{"compound": "F_O defect in amorphous InGaZnO4", "system": "at an O site originally bonded to Ga at 1.92 Å, Zn at 2.00 Å, Ga at 2.11 Å, In at 2.25 Å", "method": "HISS", "remark": "a learned potential made the glass; not checked against measurements; one site in one model", "Fermi level, counted upwards from the conduction band minimum, at which the ion takes two electrons and parts into a neutral O vacancy and a distant ion (charge +1) [eV]": 0.59}
{"compound": "fluorine-on-oxygen substitutional defect in amorphous indium-gallium-zinc oxide (In:Ga:Zn molar ratio of 1:3:2)", "system": "at an O site originally bonded to Ga at 1.82 Å, Ga at 1.83 Å, Zn at 1.99 Å", "method": "DD-PBE0", "remark": "a learned potential made the glass; not checked against measurements; one site in one model", "Fermi level, counted upwards from the conduction band minimum, at which the ion takes two electrons and parts into a neutral O vacancy and a distant ion (charge +1) [eV]": -0.51}